Simulation summary

r²SCAN run on InAlB2P4 (space group Pmm2, #25) finished: ΔH_f = -0.17 eV per atom
GGA-PBEsol run on CrB-type niobium monoboride, +4.5% biaxial strain in the (010) plane, other dimensions held finished: average DOS within approximately ±0.2 eV of the Fermi level = 0.243 states/eV per atom, ⟨v_F⟩ = 5.338 10⁵ m/s, total energy per atom referenced to zero strain = 89.29 meV atom⁻¹, average in-plane stress (tensile positive) = 25.57 GPa